First-principles data

Within r2SCAN ΔSCF on r2SCAN+rVV10 geometries, a surface Hf atom (bonded to 4 F and 4 O; 2.2 Å below the adsorbate-free surface's top heavy atom) beside intact adsorbed PH3 on fluorinated m-HfO₂(1̄11) at a coverage of 18.3 F atoms nm⁻² (areal coverage of 0.76 per square nanometer) (remark: its lab check passed, but had no case like this; the surface is metastable, as it has a lower form; its calibration, in a metal, may not carry over; a bond of the surface opens; less sure for a transition metal in a compound) is found to have a binding energy Eb of the hafnium 4f7/2 level with respect to the vacuum level of the surface without adsorbates (calibrated to one measured line) of 24.81 eV.